First-principles data

Task: estimate the GGA-PBEsol result for MoCs2OCl5 (space group I4mm).
Answer: orientationally averaged effective hole mass (harmonic average) 2.585 m0, isotropic shear modulus μ (Hill approximation) 5.94 GPa, polycrystalline Young's modulus (Hill) 15.12 GPa, stiffness matrix element C11 18.12 GPa, stiffness matrix element C12 5.57 GPa and stiffness matrix element C13 8.51 GPa

Task: estimate the MS-PBEl result for InTlYRbI6 (space group R3).
Answer: orientationally averaged effective hole mass (harmonic average) 1.452 m0

Q: What does GGA-PBEsol give for TiInAgCu2Se4 (space group P-42m)?
A: The orientationally averaged effective hole mass (harmonic average) is 1.282 m0 and the frequency of the highest optical mode at Γ in the computed cell is 338.5 1/cm.

Q: What does r²SCAN give for Hf3S5Te (space group P31m)?
A: The orientationally averaged effective hole mass (harmonic average) is 0.393 m0.

Q: What does HSE give for HgB2SnO6 (space group R-3)?
A: The orientationally averaged effective hole mass (harmonic average) is 1.582 m0.

Q: What does PBEsol+D3 give for ordered Sn0.5Ge0.5S0.75Se1.25 (space group Pm)?
A: The orientationally averaged effective hole mass (harmonic average) is 0.431 m0.

Task: estimate the r2SCAN+D3(BJ)-ATM result for ordered InSbTe0.5S2.5 (space group Cm) (remark: doubtful).
Answer: orientationally averaged effective hole mass (harmonic average) 0.670 m0

Q: What does TASK give for a nanosheet of ordered SnPtS0.5Se3.5 (space group Cm) (2 monolayers)?
A: The orientationally averaged effective hole mass (harmonic average) is 0.454 m0.

Q: What does r²SCAN give for SnAg2Se2Te (space group Cmc2_1) (remark: doubtful: the gap is so narrow that the bands may be inverted)?
A: The orientationally averaged effective hole mass (harmonic average) is 0.365 m0.

Task: estimate the GGA-PBEsol result for Cd2PbRb2Se4 (space group C2/m) (remark: doubtful).
Answer: orientationally averaged effective hole mass (harmonic average) 0.995 m0

Q: What does LDA give for VZnO3 (space group Cmcm) (remark: doubtful)?
A: The orientationally averaged effective hole mass (harmonic average) is 7.595 m0.

Q: What does WC give for ordered AlP0.5As0.5 (space group I-42d)?
A: The orientationally averaged effective hole mass (harmonic average) is 0.288 m0.